Simulation summary

evGW0 from r²SCAN gives Sr5Sn2P6 [Pbam] a lowest direct quasiparticle bandgap at the evGW₀ level of 1.38 eV.